Calculated properties

Si: the Si(001) surface with 1 Br, 1 Cl, 1 Si and 1 H added, structure a00e02 by PBEsol → energy change from the start -0.31 eV